When LaNa3S3 (space group R-3, no. 148) is calculated with DFT (r2SCAN), the heat of formation is -1.72 eV per atom.
We ran PET-OMat-S (machine-learned potential) on K2PdHg2Cl8 (space group C2/m, no. 12) and found that its heat of formation is -1.20 eV per atom.
When Na2ZnSnSe4 (space group I-42m, no. 121) (I-42m order with 33% unlike pairs) is calculated with SOGGA, the heat of formation is -0.65 eV per atom.
When NaRuS2 (space group P-3m1, no. 164) is calculated with revTPSS, the heat of formation is -0.57 eV per atom.
We ran PET-OMat-S (machine-learned potential) on SmZn2Ge2 (space group I4/mmm, no. 139) (remark: doubtful: it relaxed to a cell whose proportions differ from the given one's by over 8%) and found that its heat of formation is -0.39 eV per atom.
When BaRh3Sn2 (space group P6/mmm, no. 191) is calculated with DFT (r2SCAN), the heat of formation is -0.59 eV per atom.
We ran SevenNet-0 (machine-learned potential) on Nb3MoSe2Te6 (space group P3m1, no. 156) (remark: doubtful: it includes the strain energy of another functional's geometry) and found that its heat of formation is -0.55 eV per atom.
We ran PBE+U on Ba2IrCrO6 (space group Fm-3m, no. 225) and found that its heat of formation is -2.33 eV per atom.
When Zn3STe2 (space group Imm2, no. 44) is calculated with DFT (r2SCAN), the heat of formation is -0.67 eV per atom.
We ran DFT-PBEsol on NiCo (space group Pm-3m, no. 221) and found that its heat of formation is 0.18 eV per atom.
We ran DFT (LDA) on C16H10HgN4S4 (space group C2) (remark: doubtful: it includes the strain energy of another functional's geometry) and found that its heat of formation is -0.02 eV per atom.
We ran DFT (LDA) on CsInCuSe2 (space group Cmme) (remark: doubtful: it includes the strain energy of another functional's geometry) and found that its heat of formation is -0.40 eV per atom.